{"formula": "Ba4SrCdN2Bi2", "sg": "Cmmm, No. 65", "xc": "SevenNet-0 (machine-learned potential)", "volume per atom [Å^3/atom]": 31.9}